Simulation summary

crystal & method & result \\
\hline
Ga for Si in plane 2 (site 1, with 4 Si as neighbours) at a contact of amorphous Ti0.50Si0.50 on Si, sample 1 & a tunnelling model on r2SCAN (VASP, relaxed) & log10 of the specific contact resistance in Ω cm² -8.74 \\
CHF + H3C–SiH2SiH3 insertion reaction & OrbMol (a learned potential, on PBE0 structures) & barrier to insertion 15.97 kJ mol⁻¹; net energy change from reactants to products -326.88 kJ mol⁻¹; E_T − E_S of the attacking species 65.71 kJ mol⁻¹ \\
C diffusing via O-Si⁴⁺-O in a-SiO2 (model C, site 33, Si-O-Si bond angles of 126° and 155°) & r2SCAN (CP2K, on a learned potential's structure) & energy after the jump minus energy before 0.772 eV; migration energy 2.85 eV \\
Σ3(111) copper grain boundary with silicon segregated to interstitial site 1 & r2SCAN (CP2K, on a learned potential's structure) & specific resistance 0.2718 fΩ m² \\